r2SCAN+rVV10 gives Li2Mg(SeO3)2 (P-3) an energy spacing of the two uppermost valence bands of 0.76 eV. r²SCAN predicts that lammerite (copper(II) orthoarsenate) (P21/c) has a compression modulus of 110 GPa.